{"formula": "the gas-phase reaction Cr(CO)4 → Cr(CO)3 + CO", "xc": "ωB97M-V//PBE0-D3(BJ)", "remark": "this method missed its lab check; unsure, as CCSD(T) disagrees; a ground state's spin is unsure", "bond dissociation enthalpy at 298 K [kJ mol⁻¹]": 125.5, "reaction free energy at 298 K and 1 bar [kJ mol⁻¹]": 68, "reaction free energy at 500 K and 1 bar [kJ mol⁻¹]": 28, "reaction free energy at 700 K and 1 bar [kJ mol⁻¹]": -11}
{"formula": "gas-phase reaction Si(CH2Ph)F3 → SiF3 + CH2Ph", "xc": "r2SCAN-D4//PBE0-D3(BJ)", "bond dissociation enthalpy at 298 K [kJ mol⁻¹]": 331.1}
{"formula": "gas-phase reaction AlBr3(PMe3) → AlBr3 + PMe3", "xc": "PBE0-D3(BJ)", "remark": "this method missed its lab check", "bond dissociation enthalpy at 298 K [kJ mol⁻¹]": 165.4, "entropy of reaction at 298 K and 1 bar [J/(mol K)]": 163}
{"formula": "gas-phase reaction SnMe3 → SnMe2 + Me", "xc": "CCSD(T)//PBE0-D3(BJ)", "bond dissociation enthalpy at 298 K [kJ mol⁻¹]": 159.8}